Computed values

We ran HSE06 + a hydrogenic model with r2SCAN's band mass on sodium at an interstitial site in Bi3SbTe6 (space group R-3m) (chemically ordered alloy) (remark: a lower state may be missing; spin-orbit coupling matters here, and is left out; this method missed its lab check) and found that its (1+/0) CTL above the VBM is 0.72 eV and its donor ionization energy (1+/0) is 0.00 eV.
We ran DD-r2SCAN on interstitial silicon next to bismuth on a lattice site in diamond cubic elemental silicon (space group Fd-3m) (overall spin moment 1 μB when the defect charge is +2, 0 μB when it is +1, metastable arrangement when it is +2) (remark: one charge is never the lowest (negative U); the pair isn't bound at some charges; such values missed their lab check) and found that its structural relaxation energy of the q = +2 state from the atomic positions of the q = +1 state is 0.53 eV and its structural relaxation energy of the q = +1 state from the atomic positions of the q = +2 state is 0.23 eV.
When a loss peak (mostly the N-H stretch of hydrogen-bonded NH2 bonded to Si) in the infrared difference spectrum (after less before, reacting groups only, field normal to the surface, 20 cm-1 line width) of the step N-HfCl(NH2)2* + NH3 → N-Hf(NH2)3* + HCl (earlier: HfCl4 binds at N-H and loses Cl as HCl, then NH3 replaces the grafted group's Cl with NH2, releasing HCl (twice)) on β-Si3N4(0001) with 6.0 NH2 and 6.0 NH per nm² (1.5 nm² cell) is calculated with r2SCAN+rVV10 (remark: such values missed their lab check in r2SCAN+rVV10; the product may have lower forms), the harmonic frequency ω is 3281 cm-1.
When one CO2 molecule in amorphous GeSe2 (at one cell's bottleneck, centred 2.28 Å from the nearest atom of the undisturbed glass, closest contact O to Se 3.00 Å) is calculated with r2SCAN+rVV10 (remark: not checked against measurements; a learned potential made the glass), the permeation activation energy E_P (maximum along the most favorable pathway through the glass, measured from the free gas) is 0.41 eV, the migration barrier from the lowest-energy site to the highest saddle point on the most favorable path through the glass is 0.83 eV and the ΔE_ZPE for the barrier to permeation is 0.02 eV.